First-principles data

| formula | system | method | remark | result |
|---|---|---|---|---|
| Pca2_1 Hf0.5Zr0.5O2 (011) slab in vacuum (8 cation layers) | polar axis c, Hf and Zr in alternate planes, at -3% biaxial strain, bare | r²SCAN on r²SCAN+rVV10 geometries | not checked against measurements; includes the effect of the field from its faces' net charge; it may have no barrier to the lower form; only metastable | (E_slab − N·E_bulk)/(2A), with E_bulk at the same strain as the slab 2.087 J m⁻²; formation energy from unstrained monoclinic (P21/c) bulk 716.0 meV per cation |
| Pca2_1 ZrO2 (001) slab in vacuum (5 cation layers) | polar axis c, bare, faces named by its polarization as cut | one-shot HSE06 on r²SCAN+rVV10 orbitals and geometries | not checked against measurements; the film left that phase as it relaxed, and what it became depends on the search | surface excess energy per unit area relative to the parent crystal, averaged over both sides 1.378 J m⁻²; energy with respect to the bulk monoclinic (P21/c) phase 521.4 meV per cation |
| free-standing α-Ga2O3 in the corundum structure (R-3c, (10-10) slab, thickness = 3 cation layers) | indexed on a 5.0 × 5.0 × 13.4 Å cell, bare | r²SCAN on r²SCAN+rVV10 geometries | not checked against measurements; the film left that phase as it relaxed, and what it became depends on the search | surface excess energy per unit area relative to the parent crystal, averaged over both sides 1.392 J m⁻²; excess energy over the bulk β (C2/m) phase 999.8 meV per cation; magnitude of the vacuum potential step across the slab 0.66 eV |
| Pca2_1 HfO2 (101) slab in vacuum (8 cation layers) | polar axis c, with 3 HCl taken up on each face per 36 Å² cell | PBEsol on r²SCAN+rVV10 geometries | not checked against measurements; includes the effect of the field from its faces' net charge; it may have no barrier to the lower form; only metastable | surface excess energy per unit area relative to the parent crystal and gaseous HCl at 0 K, averaged over both sides 0.102 J m⁻²; E_rel w.r.t. monoclinic P21/c bulk and HCl(g) at 0 K 88.9 meV per cation |